DFT results

ωB97M-V/SMD//B3LYP-D4 with no outer waters run on aqueous [WO2(C2H4O2)(OH)2(H2O)], distorted octahedral, singlet, ligand bound by 1 carboxyl O, protonated at carboxyl O; ligand, in any protonation state: acetate finished: Wiberg bond order of the W–O(carboxyl) bond = 0.20, lowest tungsten–oxido Wiberg bond order = 1.48, maximum W–O(oxo) Wiberg bond index (WBI) = 1.71, Wiberg bond order of the W–hydroxide bond = 0.78, Wiberg bond index (WBI) of the W–water bond = 0.23